With HSE, we obtain for In2Zn5Te4Se4 [C2] an enthalpy of mixing ΔH_mix from the I-4m2 end members Zn5In2Se8 and Zn5In2Te8 of 17.90 meV per atom.